First-principles data

When orthorhombic Rh4Hf3Ge2Si2 (Immm) is calculated with r2SCAN meta-GGA, the unscreened Drude plasma energy is 3.22 eV, the minimum unscreened ħω_p over polarizations is 2.39 eV, the lowest bulk plasmon energy is 19.62 eV, the solar absorptance at zero transmittance is 48 %, the luminous transmittance of a 10 nm thick film is 21 % and the width of the hyperbolic region is 0.00 eV.

We ran r²SCAN shifted to the HSE06 gap on monoclinic BiSrO3 (C2/m) and found that its refractive index n (λ → ∞) is 2.52, its high-frequency dielectric constant ε_∞ is 6.35, its n at 589 nm is 4.63, its long-wavelength birefringence is 0.102, its Δn(589 nm) is 0.943 and its energy at which direct absorption first reaches 1 per micrometre is 1.92 eV.

We ran r²SCAN+U on trigonal V2MnAg2BaO8 (P-3) and found that its Bader partial charge averaged over Ag sites is 0.68 e, its Bader partial charge averaged over Ba sites is 1.66 e, its Bader partial charge averaged over Mn sites is 1.64 e, its Bader partial charge averaged over V sites is 2.23 e and its Bader partial charge averaged over O sites is -1.14 e.

We ran r2SCAN meta-GGA on HfTi2Co4As4 (Pm) and found that its Fermi-level DOS projected onto Hf 5d orbitals (per eV per Hf atom) is 0.26, its Fermi-level DOS projected onto Ti 3d orbitals (per eV per Ti atom) is 0.67, its Fermi-level DOS projected onto Co 3d orbitals (per eV per Co atom) is 0.59, its Fermi-level DOS projected onto As 4s orbitals (per eV per As atom) is 0.009 and its Fermi-level DOS projected onto As 4p orbitals (per eV per As atom) is 0.090.

We ran r2SCAN meta-GGA on Eu2Mo4O15 (P-1) and found that its energy above hull (E_hull) is 2 meV atom⁻¹, its cohesive energy is 5.74 eV/atom and its mass per unit volume is 4.77 g/cc.

We ran r²SCAN+rVV10 on monoclinic K2GeSeS2 (C2/m) and found that its b-axis electron effective mass is 0.70 mₑ, its m_e* at 11° from the ab-plane normal is 0.83 mₑ and its electron effective mass at 11° from the a axis is 2.1 mₑ.

We ran r2SCAN meta-GGA on trigonal Zn3Ag2Mg4 (P-3m1) and found that its lightness (L*) is 92, its CIELAB red-green coordinate a* is -1, its b* is -1 and its chroma in the CIE L*a*b* colour space is 2.

When Fe2Rh5Zn (I4/mmm) is calculated with r2SCAN meta-GGA, the V_zz at the Fe nucleus is -0.82 ×10²¹ V/m², the asymmetry parameter of the electric field gradient at Fe is 0.51, the V_zz at the Zn nucleus is 0.34 ×10²¹ V/m², the asymmetry parameter of the electric field gradient at Zn is 0.50, the Zn quadrupolar coupling constant C_Q (absolute value) is 1.00 MHz and the highest NQR transition frequency for Zn is 0.288 MHz.